{"compound": "Cu2HgGeTe2Se2", "space_group": "C2, #5", "method": "r2SCAN+rVV10 with HSE06 band edges", "Fermi-level limit for hole doping measured upward from the top of the valence band [eV]": -0.14, "n-type Fermi-level limit below the conduction band edge [eV]": 0.01}
{"compound": "Mg3Al14O24", "space_group": "Cm, #8", "method": "r2SCAN with HSE06 band edges", "remark": "only lower bounds", "Fermi-level limit for hole doping measured upward from the top of the valence band [eV]": 2.46, "n-type Fermi-level limit below the conduction band edge [eV]": 1.39}
{"compound": "CuAlTe2", "space_group": "I-42d", "method": "r2SCAN+rVV10 with HSE06 band edges", "Fermi-level limit for hole doping measured upward from the top of the valence band [eV]": -0.32, "n-type Fermi-level limit below the conduction band edge [eV]": 1.45}
{"compound": "Rb2Te3", "space_group": "Pnma, #62", "method": "r2SCAN+rVV10 with HSE06 band edges", "Fermi-level limit for hole doping measured upward from the top of the valence band [eV]": -0.47}
{"compound": "Sr2InTaO6", "space_group": "I4/m, #87", "method": "r2SCAN with HSE06 band edges", "remark": "The perfect crystal gains by a distortion that a defect or a carrier set off in another calculation, so it is probably unstable at 0 K, and these numbers are for the undistorted form", "Fermi-level limit for hole doping measured upward from the top of the valence band [eV]": 1.91, "n-type Fermi-level limit below the conduction band edge [eV]": 1.70}
{"compound": "ordered CdSn0.5Ge0.5P2", "space_group": "I-4, #82", "method": "r2SCAN with HSE06 band edges", "Fermi-level limit for hole doping measured upward from the top of the valence band [eV]": 0.16, "n-type Fermi-level limit below the conduction band edge [eV]": -0.16}
{"compound": "In2Ta3Cl9", "space_group": "C2/m, #12", "method": "r2SCAN+rVV10 with HSE06 band edges", "Fermi-level limit for hole doping measured upward from the top of the valence band [eV]": -0.41, "n-type Fermi-level limit below the conduction band edge [eV]": 1.02}
{"compound": "BaSi7P10", "space_group": "P1", "method": "r2SCAN with HSE06 band edges", "Fermi-level limit for hole doping measured upward from the top of the valence band [eV]": 0.08, "n-type Fermi-level limit below the conduction band edge [eV]": -0.66}
{"compound": "As2Se3", "space_group": "C2/m", "method": "r2SCAN+rVV10 with HSE06 band edges", "Fermi-level limit for hole doping measured upward from the top of the valence band [eV]": -0.17, "n-type Fermi-level limit below the conduction band edge [eV]": 0.29}
{"compound": "Ba3Y2O6", "space_group": "I4/mmm, #139", "method": "r2SCAN with HSE06 band edges", "Fermi-level limit for hole doping measured upward from the top of the valence band [eV]": 0.80, "n-type Fermi-level limit below the conduction band edge [eV]": 0.35}
{"compound": "monoclinic Cu2GeS3", "method": "r2SCAN with HSE06 band edges", "Fermi-level limit for hole doping measured upward from the top of the valence band [eV]": -0.33, "n-type Fermi-level limit below the conduction band edge [eV]": 0.33}
{"compound": "AgCuZnSiTe4", "space_group": "I-4, #82", "method": "r2SCAN+rVV10 with HSE06 band edges", "remark": "only lower bounds", "Fermi-level limit for hole doping measured upward from the top of the valence band [eV]": -0.08, "n-type Fermi-level limit below the conduction band edge [eV]": 0.75}
{"compound": "MgGa2GeN4", "space_group": "I-42m, #121", "method": "r2SCAN with HSE06 band edges", "Fermi-level limit for hole doping measured upward from the top of the valence band [eV]": 1.72, "n-type Fermi-level limit below the conduction band edge [eV]": 0.77}
{"compound": "ordered BeGeAs0.5P1.5", "space_group": "C2, #5", "method": "r2SCAN with HSE06 band edges", "Fermi-level limit for hole doping measured upward from the top of the valence band [eV]": -0.25, "n-type Fermi-level limit below the conduction band edge [eV]": 0.07}
{"compound": "β-YF3", "method": "r2SCAN with HSE06 band edges", "remark": "only lower bounds", "Fermi-level limit for hole doping measured upward from the top of the valence band [eV]": 0.48, "n-type Fermi-level limit below the conduction band edge [eV]": 1.11}
{"compound": "Sr2ZnN2", "space_group": "I4/mmm, #139", "method": "r2SCAN with HSE06 band edges", "Fermi-level limit for hole doping measured upward from the top of the valence band [eV]": 0.71, "n-type Fermi-level limit below the conduction band edge [eV]": -0.97}